## Si(111), with one H on each top Si atom, etch step (*Si)SiHF2 + HF(g) → *SiH + SiHF3(g) (HF breaking the last Si-Si back bond), 1.15 nm² cell
RPBE//r²SCAN+rVV10 results
remark: not checked against measurements
adsorption energy before reaction (negative if bound): -0.05 eV
reaction energy (from the separated reactants to the separated products): -1.46 eV
reaction energy (from the separated reactants to the adsorbed products, before desorption): -1.34 eV
desorption energy of the gaseous product: -0.11 eV

## α-cristobalite SiO2(101) with 4.9 single silanols per nm², reaction O-MoCl3(OH)* + H2O → O-MoCl2(OH)2* + HCl (co-reactant's ligand exchange; following O-H* + MoCl5 → O-MoCl4* + HCl and then O-MoCl4* + H2O → O-MoCl3(OH)* + HCl; the grafted Mo is bonded to one O of the surface), 1.63 nm² cell
HSE06-D3(BJ)//r²SCAN+rVV10 with a ωB97M-V cluster correction results
remark: not checked against measurements
adsorption energy before reaction (negative if bound): -1.06 eV
reaction energy (from the separated reactants to the separated products): 0.20 eV
reaction energy (from the separated reactants to the adsorbed products, before desorption): -0.30 eV
desorption energy of the gaseous product: 0.50 eV